DFT results

Q: What does HSE06 with spin-orbit coupling where it matters, at 300 K give for AlInO3 (C2/m)?
A: The conduction-band DOS effective mass from HSE06 is 0.32 m0.